Calculated properties

compound	case	method	remark	result
interstitial F at the coincidence interface of NiAl(110) with O-terminated α-quartz SiO2(0001)	Γ = 1/1.74 atoms/nm², 15:8 interface supercell, twisted by 30°, SiO2 lattice strained 2.9% and 0.8%	r²SCAN	not checked against measurements; an idealized interface, with no sites tried inside the SiO2; the partner has distorted; the fracture surfaces are metastable; the conductor would break within itself first; the bare oxygen-rich face may have a lower form	surface segregation energy of an interstitial solute from bulk NiAl onto the NiAl fracture surface (< 0 when bound) -5.46 eV
interstitial H at the coincidence interface of NiAl(110) with two sheets of graphene	1 solute atom/1.04 nm², supercell matching 9:20 surface cells, rotation θ = 30°, ε(graphene) = 0.8%, -1.2%	r2SCAN+rVV10	not checked against measurements; an idealized interface, with no sites tried inside the graphene	free-surface segregation energy from an interstitial site in bulk NiAl (negative if bound) (solute on the graphene fracture surface) 0.77 eV